1. intermetallic Zr2Rh2Zn in Immm, no. 71: DFT (r2SCAN) states at the Fermi level per eV per atom of its element (Zr 4d) 1.32, states at the Fermi level per eV per atom of its element (Rh 4d) 0.36, states at the Fermi level per eV per atom of its element (Zn 3d) 0.016
2. kappa-phase Hf9Mo4As: DFT (r2SCAN) states at the Fermi level per eV per atom of its element (Hf 5d) 0.49, states at the Fermi level per eV per atom of its element (Mo 4d) 0.51, states at the Fermi level per eV per atom of its element (As 4s) 0.009, states at the Fermi level per eV per atom of its element (As 4p) 0.056
3. intermetallic MgV4Ir5 in P4/mmm, no. 123: DFT (r2SCAN) states at the Fermi level per eV per atom of its element (V 3d) 1.06, states at the Fermi level per eV per atom of its element (Ir 5d) 0.37
4. Y3Ag4SnS8 in R-3m: DFT (r2SCAN) states at the Fermi level per eV per atom of its element (Ag 4d) 0.024, states at the Fermi level per eV per atom of its element (Y 4d) 0.061, states at the Fermi level per eV per atom of its element (Sn 5s) 0.40, states at the Fermi level per eV per atom of its element (Sn 5p) 0.039, states at the Fermi level per eV per atom of its element (S 3p) 0.081
5. intermetallic Sc2Hf in Cm, no. 8: DFT (r2SCAN) states at the Fermi level per eV per atom of its element (Sc 3d) 0.76, states at the Fermi level per eV per atom of its element (Hf 5d) 0.62
6. intermetallic Ba2Ag7Ga2 in C2/m, no. 12: DFT (r2SCAN) states at the Fermi level per eV per atom of its element (Ba 5d) 0.67, states at the Fermi level per eV per atom of its element (Ag 4d) 0.050, states at the Fermi level per eV per atom of its element (Ga 4s) 0.075, states at the Fermi level per eV per atom of its element (Ga 4p) 0.74
7. intermetallic Ca2RhGa2 in C2/m, no. 12: DFT (r2SCAN) states at the Fermi level per eV per atom of its element (Ca 3d) 0.29, states at the Fermi level per eV per atom of its element (Rh 4d) 0.35, states at the Fermi level per eV per atom of its element (Ga 4s) 0.031, states at the Fermi level per eV per atom of its element (Ga 4p) 0.52
8. intermetallic Fe2Al in I41/amd, no. 141: DFT (r2SCAN) states at the Fermi level per eV per atom of its element (Fe 3d) 0.50, states at the Fermi level per eV per atom of its element (Al 3p) 0.27